Computed values

Within LDA, In2Ir (I4/mcm) is found to have an electronic density of states near the Fermi level (within about 0.2 eV) of 0.486 states/eV per atom.

Within PBEsol, CoRuP2 (P21/m) is found to have an electronic density of states near the Fermi level (within about 0.4 eV) of 0.484 states/eV per atom.

Zn2ScGe (P4/mmm) was studied in MS-PBEl, where its electronic density of states near the Fermi level (within about 0.4 eV) equals 0.299 states/eV per atom.

A neutral P vacancy in AcZn2PN4 (I-42m) (32-atom cell, from the pure elements) was studied in PBEsol, where its defect formation enthalpy ΔH_f equals 12.01 eV.

Within PBEsol, a neutral N interstitial in Ag4Cu (C2/m) (30-atom cell, Cu-rich) (remark: doubtful: it relaxed to a cell whose proportions differ from the given one's by over 8%) is found to have a defect formation enthalpy ΔH_f of 2.34 eV.

Within r2SCAN, a thin film exposing the (010) face of AgAu2SrGe (~9 Å thick ({100} of the parent tetragonal lattice)) is found to have an electronic density of states near the Fermi level (within about 0.2 eV) of 0.405 states/eV per atom.

Within PBEsol, Ta2NiPd3Au2 (C222) is found to have a ΔE_f of -0.32 eV atom⁻¹.

A sheet of TaSn2Se6 (C2/m) (2 layers) was studied in LDA, where its WF equals 5.44 eV.